Simulation summary

Calculations on a Ga atom (neighbours O at 1.81, 1.83 and 1.89 Å; H at 1.67 Å; nearest metal Zn at 3.01 Å; 1.67 Å from the defect) at an O vacancy holding two H (charge +2; as one H on metal and a hydroxyl; the missing O was bonded to 2 In and 1 Ga; nearest metals Ga at 1.9 Å, In at 2.0 Å, In at 2.3 Å, Ga at 3.3 Å and Zn at 3.6 Å) in amorphous InGaZnO4 (cooled at 3 K/ps) with LAK on r²SCAN geometries (remark: such values missed their lab check; a learned potential made the glass) yield a NQCC C_Q for Ga-71 of -14.1 MHz and an EFG tensor asymmetry of 0.69.